Calculated properties

Q: What does optB88-vdW//rev-vdW-DF2 give for the reaction MoH(EtCp)* → Mo(EtCp)* + H* on Mo(110) (remark: this method puts whole depositions too far uphill)?
A: The energy of reaction with all species adsorbed separately is 0.06 eV.